At the r2SCAN meta-GGA level, titanium niobium silicide (TiNbSi) (#46) shows a mean bond length at the Nb site for 15-fold coordination of 3.003 angstrom.